First-principles data

The phosphorus–nitrogen complex (P_Si–N_O) in ZrSiO4 (I41/amd) (charge -2, atom: P with 1 N at 1.57 Å, 2 O at 1.63 Å and 1 Si at 2.30 Å, part of the defect) was studied in HSE06 ΔSCF on r2SCAN geometries (remark: such values missed their lab check, which had only other elements), where its ΔE_B(P 2p) relative to P_Si (q = +1) equals -4.03 eV. The vacancy–phosphorus complex (Vac_In–P_In) in zinc-blende InP (F-43m) (charge -1, atom: P with 3 In at 2.52 to 2.53 Å, 2.2 Å from the defect) was studied in PBEsol ΔSCF on r2SCAN geometries (remark: such values missed their lab check, which had only other elements; one k-point can split like atoms by about 0.3 eV), where its binding-energy shift of the P 2p photoemission peak from its position in the defect-free material equals -0.81 eV. Within HSE06 ΔSCF on r2SCAN geometries, the phosphorus–chlorine complex (P_Si–Cl_C) in 4H-SiC (4H polytype, charge +2, on the C site with 4 Si at 1.89 Å and the Si site with 4 C at 1.89 to 1.90 Å, atom: P with 3 C at 1.80 to 1.81 Å and 2 Si at 2.42 to 2.44 Å, part of the defect) (remark: such values missed their lab check, which had only other elements) is found to have a ΔE_B(P 2p) relative to P_Si (q = +1) of -1.67 eV. O on P's site next to a vacancy of Ga in zinc-blende GaP (F-43m) (charge -2, atom: P with 3 Ga at 2.31 to 2.32 Å, 2.1 Å from the defect) was studied in r2SCAN ΔSCF (remark: such values missed their lab check, which had only other elements; one k-point can split like atoms by about 0.3 eV), where its binding-energy shift of the P 2p photoemission peak from its position in the defect-free material equals -1.42 eV, its initial-state contribution to the P 2p core-level shift relative to the perfect crystal equals -1.42 eV and its screening contribution to the P 2p binding-energy shift with respect to the pristine crystal equals 0.00 eV.